DFT results

At the r²SCAN level, Nb4Ge4Sb3Te in #99 shows a modulus of rigidity of 82 GPa and a tensile modulus of 202 GPa.

At the r2SCAN+rVV10 level, BiSc2SbO8 in P2/c shows a modulus of rigidity of 79 GPa and a tensile modulus of 204 GPa.

According to r²SCAN, NaNi2Pt4Au3 in #166 has a modulus of rigidity of 52 GPa and a tensile modulus of 141 GPa.

According to r2SCAN+rVV10, CdBeS2 in #29 has a modulus of rigidity of 35 GPa and a tensile modulus of 90 GPa.

At the r²SCAN level, BaGdNi4Si4 in #123 shows a modulus of rigidity of 48 GPa and a tensile modulus of 122 GPa.

At the r²SCAN level, H-type La2Si2O7 in P-1 shows a modulus of rigidity of 46 GPa and a tensile modulus of 117 GPa.

According to r²SCAN, IrOs2O6 in #136 has a modulus of rigidity of 104 GPa and a tensile modulus of 280 GPa.

According to r2SCAN+D4, SiSe2 in Fdd2 has a modulus of rigidity of 14 GPa and a tensile modulus of 35 GPa.